Simulation summary

We ran hybrid DFT (HSE06) on a neutral Ni antisite on the Zn site (next to 1 Ni, 2 Y and 9 Zn) in YNiZn$_{11}$ (space group P$\bar{1}$) (26-atom simulation cell) and found that its density of states within about 0.4 eV of the Fermi energy is 0.332 states/eV per atom.

We ran DFT (r2SCAN) on Zr$_{2}$Ir$_{3}$In$_{2}$ (space group Cm) and found that its density of states within about 0.4 eV of the Fermi energy is 0.525 states/eV per atom.